DFT results

ordered Sn1.5Ge0.5C (#156) by GGA-PBEsol => density of states within about 0.4 eV of the Fermi level 0.185 states/eV per atom
AlBNAs (#160) by GGA-PBEsol => shear modulus (Hill average) 103.2 GPa, Young's modulus (Hill average) 252.8 GPa, elastic constant C11 338.0 GPa, elastic constant C12 72.77 GPa, elastic constant C13 51.36 GPa
ordered AlAs0.25Sb0.75 (#38) by GGA-PBEsol => lowest optical phonon at the zone centre (negative if imaginary) 47.44 cm⁻¹
GePS3 (#7) by GGA-PBE => theoretical smallest direct gap 2.174 eV